First-principles data

WC run on ordered RbLiZn₀.₅Cd₀.₅Se₂ [C222, No. 21] (remark: doubtful: it includes the strain energy of another functional's geometry) finished: alloy formation enthalpy from the I-4m2 parent compounds RbLiZnSe₂ and RbLiCdSe₂ = -2.886 meV atom⁻¹